| formula | case | theory | remark | result |
|---|---|---|---|---|
| bare Cu(111) surface | reaction HfCl4 → HfCl3* + Cl* at a full inhibitor layer of imidazole (bound by imidazole → C3H3N2* + ½ H2; 6.1 per nm²), less one molecule per cell,, supercell area of 1.48 nm² | rev-vdW-DF2//r²SCAN+rVV10 | not checked against measurements | transition-state energy referenced to the reactants at infinite separation 0.74 eV; ΔE‡ (from the adsorbed state) 1.45 eV; transition-state destabilization by the inhibitor (positive if raised), inhibited minus uninhibited surface at their respective best sites 1.38 eV; ΔE_rxn (separated reactants → adsorbed products) 0.65 eV |
| pristine (100) surface of TiN | reaction Ru(cymene)(chd) → Ru(chd)* + cymene* (Ru(cymene)(chd) = (1,3-cyclohexadiene)(p-cymene)ruthenium) at a full inhibitor layer of acetic acid (bound by AcOH → C2H3O2* + ½ H2; 5.6 per nm²), less one molecule per cell,, supercell area of 1.78 nm² | rev-vdW-DF2//r²SCAN+rVV10 | not checked against measurements; from a constrained structure, not a true saddle | transition-state energy referenced to the reactants at infinite separation 4.43 eV; ΔE‡ (from the adsorbed state) 5.31 eV; transition-state destabilization by the inhibitor (positive if raised), inhibited minus uninhibited surface at their respective best sites 4.41 eV |
| bare Mo(110) surface | reaction MoO2Cl2 → MoO2Cl* + Cl* at a full inhibitor layer of phenylphosphonic acid (bound by PhPO3H2 → PC6H6O3* + ½ H2; 2.0 per nm²), supercell area of 1.54 nm² | r²SCAN+rVV10 | not checked against measurements; an unconfirmed saddle; other bonds change too | transition-state energy referenced to the reactants at infinite separation -1.70 eV; ΔE‡ (from the adsorbed state) 0.92 eV |
| bare Ru(0001) surface | reaction [C4H9S]* + Ta(NtBu)(NMe2)3 → NMe2* + [C4H9S]Ta(NtBu)(NMe2)2 (Ta(NtBu)(NMe2)3 = (tert-butylimido)tris(dimethylamido)tantalum) at a full inhibitor layer of butanethiol (bound by BuSH → C4H9S* + ½ H2; 5.7 per nm²), supercell area of 1.57 nm² | optB88-vdW//r²SCAN+rVV10 | not checked against measurements; a surface atom is drawn up, over an unknown barrier; from a constrained structure, not a true saddle | transition-state energy referenced to the reactants at infinite separation 7.82 eV; ΔE‡ (from the adsorbed state) 8.80 eV |
| bare W(110) | reaction HfCp(NMe2)3 → C11H22HfN3* + H* (by C-H scission; HfCp(NMe2)3 = (cyclopentadienyl)tris(dimethylamido)hafnium) at a full inhibitor layer of butanethiol (bound by BuSH → C4H9S* + ½ H2; 6.1 per nm²), less one molecule per cell,, 1.48 nm² cell | r²SCAN+rVV10 | not checked against measurements; from a constrained structure, not a true saddle; the reference layer relaxed to a lower form | transition-state energy referenced to the reactants at infinite separation 4.41 eV; ΔE‡ (from the adsorbed state) 5.05 eV; transition-state destabilization by the inhibitor (positive if raised), inhibited minus uninhibited surface at their respective best sites 7.62 eV |
| amorphous HfO₂ with 6.7 OH/nm² | reaction O-H* + HfCpCl3 → O-HfCl3* + CpH (HfCpCl3 = trichloro(cyclopentadienyl)hafnium) at a full inhibitor layer of aniline (bound by aniline + OH* → C6H6N* + H2O; 4.2 per nm²), supercell area of 1.19 nm² | HSE06-D3(BJ)//r²SCAN+rVV10 | not checked against measurements; a surface atom is drawn up, over an unknown barrier; from a constrained structure, not a true saddle; one patch of a glass that a learned potential made; the inhibitors move aside, over an unknown barrier | transition-state energy referenced to the reactants at infinite separation 3.22 eV; ΔE‡ (from the adsorbed state) 3.93 eV; transition-state destabilization by the inhibitor (positive if raised), inhibited minus uninhibited surface at their respective best sites 4.53 eV |
| silicon (100)-(2×1) surface in which every dimer carries one OH group and one hydrogen atom (OH always on the same side of the row) | reaction Si-H* + MoCl5 → Si-Cl* + MoHCl4 at a full inhibitor layer of (dimethylamino)trimethylsilane (bound by SiMe3(NMe2) + H* → SiC3H9* + C2H7N; 3.4 per nm²), supercell area of 1.18 nm² | rev-vdW-DF2//r²SCAN+rVV10 | not checked against measurements; from a constrained structure, not a true saddle | transition-state energy referenced to the reactants at infinite separation 3.30 eV; ΔE‡ (from the adsorbed state) 3.91 eV; transition-state destabilization by the inhibitor (positive if raised), inhibited minus uninhibited surface at their respective best sites 3.56 eV |
| wurtzite-structure (B4) CoO(0001) with 5.7 bridging OH per nm², standing in for the native oxide of cobalt | reaction O-H* + Ru(tmm)(CO)3 → O-Ru(CO)3(tmm·H)* (Ru(tmm)(CO)3 = tricarbonyl(trimethylenemethane)ruthenium) at a full inhibitor layer of butanethiol (bound by BuSH + OH* → C4H9S* + H2O; 5.7 per nm²), less one molecule per cell,, supercell area of 1.40 nm² | rev-vdW-DF2//r²SCAN+rVV10 | not checked against measurements; a higher saddle may lie on the way; from a constrained structure, not a true saddle; this method nearly closes the oxide's gap | transition-state energy referenced to the reactants at infinite separation 2.91 eV; ΔE‡ (from the adsorbed state) 3.32 eV; transition-state destabilization by the inhibitor (positive if raised), inhibited minus uninhibited surface at their respective best sites 2.47 eV |
| amorphous SiO₂ with 4.1 OH/nm² | reaction O-H* + GaMe3 → O-GaMe2* + CH4 (GaMe3 = trimethylgallium) at a full inhibitor layer of (dimethylamino)trimethylsilane (bound by SiMe3(NMe2) + H* → SiC3H9* + C2H7N; 2.8 per nm²), less one molecule per cell,, supercell area of 1.45 nm² | optB88-vdW//r²SCAN+rVV10 | not checked against measurements; one patch of a glass that a learned potential made; the slab has a lower form | transition-state energy referenced to the reactants at infinite separation 0.19 eV; ΔE‡ (from the adsorbed state) 0.88 eV; transition-state destabilization by the inhibitor (positive if raised), inhibited minus uninhibited surface at their respective best sites 0.66 eV; ΔE_rxn (separated reactants → adsorbed products) -1.80 eV; E(separated products) − E(separated reactants) -1.52 eV |
| a-Si₃N₄ surface at coverages of 4.3 nm⁻² for F and 4.3 nm⁻² for NH | reaction N-H* + Ru(PhEt)(Et-chd) → N-Ru(PhEt)(Et-chd·H)* (Ru(PhEt)(Et-chd) = (1-ethyl-1,4-cyclohexadiene)(ethylbenzene)ruthenium), supercell area of 1.16 nm² | r²SCAN+rVV10 | this method missed its lab check on barriers; a lower path may exist; its edge-sharing tetrahedra may be unusually reactive; one patch of a glass that a learned potential made; the saddle may be that of another motion; the slab has a lower form | transition-state energy referenced to the reactants at infinite separation 0.73 eV |
| native oxide of molybdenum, modeled as amorphous MoO₃ with 4.1 OH per nm² | reaction Ru(EtCp)2 → C14H17Ru* + H* (by C-H scission; Ru(EtCp)2 = bis(ethylcyclopentadienyl)ruthenium) at a full inhibitor layer of butylphosphonic acid (bound by BuPO3H2 + OH* → PC4H10O3* + H2O; 3.4 per nm²), supercell area of 1.46 nm² | rev-vdW-DF2//r²SCAN+rVV10 | not checked against measurements; a structure isn't fully relaxed; from a constrained structure, not a true saddle; one patch of a glass that a learned potential made | transition-state energy referenced to the reactants at infinite separation 1.89 eV; ΔE‡ (from the adsorbed state) 2.60 eV; transition-state destabilization by the inhibitor (positive if raised), inhibited minus uninhibited surface at their respective best sites 1.63 eV |
| amorphous RuO₂ film on Ru(0001) bearing 3.8 OH/nm² (model of the native oxide on Ru) | reaction O-H* + Ru(tmm)(CO)3 → O-Ru(CO)3(tmm·H)* (Ru(tmm)(CO)3 = tricarbonyl(trimethylenemethane)ruthenium) at a full inhibitor layer of pyridine (bound by pyridine → pyridine*; 1.9 per nm²), supercell area of 1.57 nm² | optB88-vdW//r²SCAN+rVV10 | not checked against measurements; its electronic state is in doubt; one patch of a glass that a learned potential made; the reference layer relaxed to a lower form | transition-state energy referenced to the reactants at infinite separation 0.31 eV; ΔE‡ (from the adsorbed state) 1.51 eV; transition-state destabilization by the inhibitor (positive if raised), inhibited minus uninhibited surface at their respective best sites 0.50 eV; ΔE_rxn (separated reactants → adsorbed products) -0.87 eV |
| hydroxylated wurtzite ZnO(0001) (5.6 bridging OH/nm²) | reaction O-H* + HfCl4 → O-HfCl3* + HCl at a full inhibitor layer of aniline (bound by aniline + OH* → C6H6N* + H2O; 4.9 per nm²), less one molecule per cell,, supercell area of 1.44 nm² | r²SCAN+rVV10 | not checked against measurements; from a constrained structure, not a true saddle; the polar slab has an unscreened field; the reference layer relaxed to a lower form; the true top may be higher | transition-state energy referenced to the reactants at infinite separation 0.72 eV; ΔE‡ (from the adsorbed state) 1.28 eV; transition-state destabilization by the inhibitor (positive if raised), inhibited minus uninhibited surface at their respective best sites 3.58 eV |
| amorphous Al₂O₃ surface with 7.2 F atoms per nm² | reaction [C5H15NSi]* + HfCl4 → [C5H15NSi]·HfCl4 at a full inhibitor layer of (dimethylamino)trimethylsilane (bound by SiMe3(NMe2) → SiMe3(NMe2)*; 0.9 per nm²), supercell area of 1.11 nm² | rev-vdW-DF2//r²SCAN+rVV10 | not checked against measurements; one patch of a glass that a learned potential made; the slab has a lower form | transition-state energy referenced to the reactants at infinite separation 1.15 eV; ΔE‡ (from the adsorbed state) 2.29 eV; ΔE_rxn (separated reactants → adsorbed products) 0.37 eV; E(separated products) − E(separated reactants) 1.11 eV |